Computed values

Compound & Symmetry & Functional & Work function φ [eV] \\
\hline
Co2 Y2 Zr1(011) & Immm & r2SCAN & 3.28 \\
Ga1 Nb2 Ni3(10-11) & P63/mmc & r2SCAN & 3.98 \\